DFT results

compound	method	remark	log10 of the forward rate constant in s⁻¹ (200 °C)	log10 of the forward rate constant in s⁻¹ (300 °C)	log10 of the forward rate constant in s⁻¹ (400 °C)	log10 of the backward rate constant in s⁻¹ (300 °C, per site at unit coverages)	log10 of the reaction probability per collision from the gas (300 °C)
loss of one H atom from adsorbed BH₂Br to the Mo(110) surface, leaving BHBr* and H*	harmonic transition-state theory on rev-vdW-DF2	this method missed its lab check on barriers	8.6	9.5	10.1	8.2	0.0